{"compound": "Ag2TeI6", "space_group": "P-31m", "method": "optB88-vdW", "remark": "doubtful", "electron effective mass [m_e]": 0.46}